Simulation summary

Q: What does r²SCAN give for Mg5Ni2ZnSb2Te4 in #160?
A: The theoretical electronic band gap is 0.00 eV.

Task: estimate the r²SCAN result for Cd2ZnBeS4 in #7.
Answer: ΔEf -0.94 eV atom⁻¹

Q: What does HSE06 give for CaFe2O4-type SrIn2O4?
A: The theoretical minimum direct energy gap is 3.52 eV and the theoretical band gap including spin-orbit coupling is 3.46 eV.
Experimentally, it has a band gap of 3.6 eV (tunnel structure).

Task: estimate the HSE06 result for LiBeGa4As5 in #82.
Answer: theoretical minimum direct energy gap 1.74 eV and theoretical band gap including spin-orbit coupling 1.65 eV

Task: estimate the r²SCAN result for a neutral missing Ca atom in Sr2CaPtAsTe2 in #194.
Answer: change in total cell magnetization due to one vacancy 0.00 μ_B

Q: What does r²SCAN give for Cs3KIrSi22 in #131?
A: The ΔEf is -0.05 eV atom⁻¹.

Task: estimate the r²SCAN result for Zr19N20 in #164.
Answer: mass density 7.04 g/cm^3, energy relative to competing phases 55 meV per atom, energy of cohesion 7.10 eV atom⁻¹ and density of states at the Fermi level 0.10 per eV per atom

Q: What does HSE06 give for HgCdTeSe in #24?
A: The theoretical electronic band gap is 0.63 eV.

Task: estimate the r²SCAN result for Rb2Ba3Cr3Re2O20 in I-4.
Answer: ΔEf -2.32 eV atom⁻¹

Q: What does the study of adsorption in HSE06+D4 (starting from r2SCAN's structures) give for the (0001) surface of GaAlO3 in R-3 (slab: large)?
A: The ΔE_ads(OH) at the HSE06-D4 level is 1.72 eV.

Task: estimate the r2SCAN+rVV10 result for Sr2InSb2F in P42/mcm.
Answer: magnetic moment 0.00 Bohr magnetons per atom

Q: What does r2SCAN+rVV10 give for BaAuInS3 in Cmcm?
A: The magnetic moment is 0.00 Bohr magnetons per atom.